* Au2Ag3(001) surface (C2/m), 9.1 Å film: DFT (PBEsol) density of states within about 0.2 eV of the Fermi level 0.318 states/eV per atom
* Rb2SeF4Br2 (I4/mmm), Cs substituting for Rb, 1 in 8: r2SCAN meta-GGA substitution energy 0.00 eV
* Cr12PdRh3 (Fm-3): r2SCAN meta-GGA volume 12.2 Å³/atom
* Mo3VS6Se2 (P-6m2), neutral H(i), 36-atom cell, from the pure elements: SevenNet-l3i5 (machine-learned potential) (remark: doubtful: it includes the strain energy of another functional's geometry) defect formation energy 1.34 eV
* TiNb3 (Fm-3m): DFT (PBEsol) elastic constant C44 16.98 GPa, Poisson's ratio (Hill average) 0.427, longitudinal speed of sound in a polycrystal 4.994 km/s, transverse speed of sound in a polycrystal 1.782 km/s, elastic Debye temperature 233.6 K; vs lab value: Ti0.25Nb0.75 (alloy, Im-3m): Debye temperature = 254 K (calorimetric, low-temperature specific heat)
* CaPd4In2Sn (R-3m), neutral Ca-on-In antisite, 32-atom cell, from the pure elements: r2SCAN+SOC (remark: doubtful: it includes the strain energy of another functional's geometry) defect formation energy -0.25 eV
* LaNi2Si2(100) surface (P4/nmm), 4.0 Å film: r2SCAN+rVV10 theoretical band gap 0.00 eV
* MoIrSi (Pnma), Al(Si), 1 in 8: r2SCAN meta-GGA density of states within about 0.4 eV of the Fermi level 0.644 states/eV per atom
* rutile VO2 (P42/mnm): DFT (PBEsol) density of states within about 0.4 eV of the Fermi level 0.545 states/eV per atom, spin polarisation near the Fermi level 68.46 %, largest spin moment on one atom 0.860 μB
* SrScPd2Al (I-4m2), Ga substituting for Al, 1 in 5: HSE06 hybrid DFT density of states within about 0.4 eV of the Fermi level 0.554 states/eV per atom
* Ni8Al(001) surface (I4/mmm), 7.0 Å film: HSE06 hybrid DFT (remark: doubtful: the cells may be in different spin or electronic states, so their differences needn't come from the stated change) density of states within about 0.2 eV of the Fermi level 0.171 states/eV per atom, spin polarisation near the Fermi level 28.65 %, largest spin moment on one atom 0.993 μB
* β-TeO3, Rh(Te), 1 in 8: r2SCAN-L net spin moment of the cell 3 μB, largest spin moment on one atom 1.132 μB